DFT-PBE run on V2Rh4GeAs [P4/mmm] finished: ρ = 9.80 g/cm3, formation energy with respect to competing phases = 56 meV atom⁻¹, cohesive energy per atom = 5.46 eV/atom, D(EF) = 0.81 per eV per atom
DFT-r2SCAN run on ordered Sr₀.₅Ca₁.₅N₃ [Cm] finished: ΔEf = -0.66 eV/atom
DFT-r2SCAN run on SrLaCu₂O₆ [P4/mmm] finished: theoretical energy band gap = 0.00 eV
DFT-PBE run on LiBeP [P4/nmm] finished: ΔEf = -0.60 eV/atom
DFT-PBE run on Ta₄ReOs₃ [Im3̄m] finished: ρ = 18.93 g/cm3, cohesive energy per atom = 8.47 eV/atom, D(EF) = 0.97 per eV per atom
vdW-DF-cx run on NaCu₂TaSe₄ [I4̄2m] finished: ρ = 5.87 g/cm3, formation energy with respect to competing phases = 82 meV atom⁻¹
DFT-PBE run on BaMg₂Ge₂ [I4/mmm] finished: ρ = 4.36 g/cm3, formation energy with respect to competing phases = -14 meV atom⁻¹, cohesive energy per atom = 2.95 eV/atom, D(EF) = 0.29 per eV per atom
r2SCAN+rVV10 run on SrBr2·H2O [Pnma] finished: cell volume per atom = 18.5 Å³ per atom
DFT-r2SCAN run on Ti₄TcPtB₂ [I4/mcm] finished: ρ = 7.84 g/cm3, cohesive energy per atom = 6.22 eV/atom, D(EF) = 0.652 per eV per atom
DFT-r2SCAN run on Zr₂Pb₁₅S₃ [P6̄m2] finished: net magnetic moment μ = 0.00 μ_B/atom
DFT-HSE06 run on Tl₃AgSe₂ [P2₁/m] finished: theoretical energy band gap = 0.72 eV
DFT-r2SCAN run on K₄NiO₄ [P4₂/nmc] finished: ρ = 2.93 g/cm3, formation energy with respect to competing phases = 32 meV atom⁻¹, cohesive energy per atom = 3.44 eV/atom